First-principles data

Task: estimate the DLPNO-CCSD(T)/CBS//B3LYP-D4 plus ωB97M-V/SMD solvation result for the aqueous cleavage of the Si-C bond of Si(OH)2F-CH2SiH3 (a cluster model of SiC or SiCO) by water (3 further explicit waters, in pure water, associative path) (remark: this method missed its lab check).
Answer: G(reactant complex) − G(separated reactants) at 25 °C 12.7 kJ/mol, G_rel of the intermediate (adduct, 25 °C, separated reactants as reference) 92.2 kJ/mol, ΔG‡ of TS2 for Si–C cleavage with 3 H transfers at 25 °C, measured from the separated reactants 184.9 kJ/mol and ΔG of the product complex vs. separated reactants (25 °C) -65.4 kJ/mol

Task: estimate the ωB97M-V/SMD//B3LYP-D4 result for the wet-etch step in which aqueous HF cleaves the Si-H bond of SiGe (modeled as the cluster Si(GeH₃)₃-H) (1 M etchant, 3 more waters treated explicitly, associative channel) (remark: this method missed its lab check).
Answer: G(reactant complex) − G(separated reactants) at 25 °C 28.4 kJ/mol, G_rel of the intermediate (adduct, 25 °C, separated reactants as reference) 85.4 kJ/mol, Gibbs free energy of TS2 (Si–H bond cleavage with H transfer) relative to the separated reactants at 25 °C 87.1 kJ/mol and ΔG of the product complex vs. separated reactants (25 °C) -30.1 kJ/mol